Q: What does B2GP-PLYP-D3(BJ)//ωB97X-D3(BJ) give for the gas-phase dissociative ionization e⁻ + AsCl2(SH) → AsCl2⁺ + SH + 2 e⁻ (remark: not checked against measurements)?
A: The 0 K thermochemical limit for the reaction is 11.06 eV.

Task: estimate the PBE0-D3(BJ)//ωB97X-D3(BJ) result for the gas-phase dissociative electron attachment e⁻ + MoMeCl → MoCl⁻ + CH3 (remark: not checked against measurements; a ground state's spin is unsure).
Answer: 0 K thermochemical limit for the reaction 1.16 eV

Q: What does PBE0-D3(BJ)//ωB97X-D3(BJ) give for the gas-phase dissociative electron attachment e⁻ + Mo(O)Et → MoO⁻ + C2H5 (remark: not checked against measurements; a ground state's spin is unsure)?
A: The 0 K thermochemical limit for the reaction is 1.71 eV.

Q: What does ωB97M-V//ωB97X-D3(BJ) give for Cl⁻ production by DEA to gas-phase IrFCl₂ with IrFCl as the neutral fragment (remark: not checked against measurements)?
A: The 0 K thermochemical limit for the reaction is -1.17 eV.

Task: estimate the r²SCAN-D4//ωB97X-D3(BJ) result for the gas-phase dissociative ionization e⁻ + Zr(OMe)3(SMe) → Zr(OMe)3 + SMe⁺ + 2 e⁻ (remark: not checked against measurements).
Answer: 0 K thermochemical limit for the reaction 12.62 eV

Q: What does r²SCAN-D4//ωB97X-D3(BJ) give for the gas-phase dissociative ionization e⁻ + SOF4 → SOF3 + F⁺ + 2 e⁻ (remark: not checked against measurements)?
A: The 0 K thermochemical limit for the reaction is 21.06 eV.

Task: estimate the ωB97M-V//ωB97X-D3(BJ) result for the gas-phase ion-pair formation e⁻ + SeO2F2 → SeO2F⁺ (rearranged) + F⁻ + e⁻ (remark: not checked against measurements).
Answer: 0 K thermochemical limit for the reaction 10.67 eV

Task: estimate the ωB97M-V//ωB97X-D3(BJ) result for the gas-phase ion-pair formation e⁻ + MeCHO → CH3CO⁺ + H⁻ + e⁻ (parent molecule: acetaldehyde) (remark: not checked against measurements).
Answer: 0 K thermochemical limit for the reaction 9.91 eV

Q: What does PBE0-D3(BJ)//ωB97X-D3(BJ) give for the gas-phase dissociative ionization e⁻ + Ga(NH3) → Ga + NH3⁺ + 2 e⁻ (remark: not checked against measurements)?
A: The 0 K thermochemical limit for the reaction is 10.42 eV.

Q: What does ωB97M-V//ωB97X-D3(BJ) give for the gas-phase ion-pair formation e⁻ + Si(OH)(OtBu)3 → Si(OtBu)3⁺ + OH⁻ + e⁻ (remark: not checked against measurements)?
A: The 0 K thermochemical limit for the reaction is 9.52 eV.

Task: estimate the r²SCAN-D4//ωB97X-D3(BJ) result for the electron-induced loss of a singly charged iodine cation from gas-phase InF₂I leaving neutral InF₂ and 2 free electrons (remark: not checked against measurements).
Answer: 0 K thermochemical limit for the reaction 12.92 eV

Task: estimate the PBE0-D3(BJ)//ωB97X-D3(BJ) result for the gas-phase dissociative ionization e⁻ + AlMe(OiPr) → Al(OiPr)⁺ + CH3 + 2 e⁻ (remark: not checked against measurements).
Answer: 0 K thermochemical limit for the reaction 9.94 eV

Q: What does CCSD(T)//ωB97X-D3(BJ) give for the gas-phase dissociative ionization e⁻ + TaEtCl → TaCl + C2H5⁺ + 2 e⁻ (remark: not checked against measurements; a ground state's spin is unsure; spin-contaminated)?
A: The 0 K thermochemical limit for the reaction is 11.23 eV.

Q: What does PBE0-D3(BJ)//ωB97X-D3(BJ) give for the gas-phase dissociative ionization e⁻ + Pd(hfac)2 → Pd(hfac)⁺ + hfac + 2 e⁻ (hfac: hexafluoroacetylacetonato) (remark: not checked against measurements)?
A: The 0 K thermochemical limit for the reaction is 12.19 eV.

Q: What does CCSD(T)//ωB97X-D3(BJ) give for the gas-phase dissociative ionization e⁻ + SiMe2(SiMe3) → SiMe(SiMe3) + CH3⁺ + 2 e⁻ (remark: not checked against measurements)?
A: The 0 K thermochemical limit for the reaction is 12.69 eV.

Q: What does r²SCAN-D4//ωB97X-D3(BJ) give for the gas-phase DEA reaction SF₅Cl + e⁻ → SF₄Cl⁻ + F (remark: not checked against measurements)?
A: The 0 K thermochemical limit for the reaction is -0.44 eV.

Q: What does ωB97M-V//ωB97X-D3(BJ) give for the gas-phase dissociative ionization e⁻ + SiF2(NCO) → SiF2 + NCO⁺ + 2 e⁻ (remark: not checked against measurements)?
A: The 0 K thermochemical limit for the reaction is 14.43 eV.

Task: estimate the r²SCAN-D4//ωB97X-D3(BJ) result for the gas-phase dissociative ionization e⁻ + HfCpBr3 → HfCpBr2⁺ + Br + 2 e⁻ (remark: not checked against measurements).
Answer: 0 K thermochemical limit for the reaction 11.10 eV

Task: estimate the PBE0-D3(BJ)//ωB97X-D3(BJ) result for the gas-phase dissociative electron attachment e⁻ + MeC≡CMe → CH3CCCH2 + H⁻ (parent molecule: 2-butyne) (remark: not checked against measurements).
Answer: 0 K thermochemical limit for the reaction 3.04 eV

Task: estimate the B2GP-PLYP-D3(BJ)//ωB97X-D3(BJ) result for the gas-phase DI channel e⁻ + TaHF → 2e⁻ + TaH⁺ + F (remark: not checked against measurements; a ground state's spin is unsure).
Answer: 0 K thermochemical limit for the reaction 13.56 eV

Q: What does r²SCAN-D4//ωB97X-D3(BJ) give for the F-loss channel giving CF₂CHCF₂⁻ in DEA to gaseous CF₃CH=CF₂ (parent molecule: 1,1,3,3,3-pentafluoropropene) (remark: not checked against measurements)?
A: The 0 K thermochemical limit for the reaction is 4.08 eV.

Task: estimate the PBE0-D3(BJ)//ωB97X-D3(BJ) result for the gas-phase dissociative electron attachment e⁻ + Al(NMe2)3 → Al(NMe2)2⁻ + NMe2 (remark: not checked against measurements).
Answer: 0 K thermochemical limit for the reaction 2.65 eV

Task: estimate the CCSD(T)//ωB97X-D3(BJ) result for the gas-phase dissociative ionization e⁻ + VH3 → VH2 + H⁺ + 2 e⁻ (remark: not checked against measurements).
Answer: 0 K thermochemical limit for the reaction 15.90 eV

Q: What does B2GP-PLYP-D3(BJ)//ωB97X-D3(BJ) give for the electron-impact fragmentation of GeFI₂ gas into the cation GeFI⁺ and the atomic anion I⁻ (remark: not checked against measurements)?
A: The 0 K thermochemical limit for the reaction is 7.31 eV.